Computed values

TiN (space group Fm-3m), cleavage through a sheet of interstitial H in the (100) plane, 2.79 H per nm² or 1 per 4 primitive cells of the plane, neutral cell, cut between atomic planes 2.12 Å apart, with Ti and N outermost on both sides, with H on the relaxed surface after cleaving
functional: r2SCAN
WF (of the face with H): 4.43 eV

tetragonal MoSi₂ (molybdenum disilicide) (space group I4/mmm, no. 139), decohesion at a (001) layer of selenium atoms substituting for silicon, C11b structure with 2.44 Se atoms per nm² (equivalently 1 per 4 2D primitive cells), neutral cell, separation between planes 1.33 Å apart, both faces terminated by Si, relaxed fracture surface with Se on it
functional: r2SCAN
WF (of the face with Se): 4.49 eV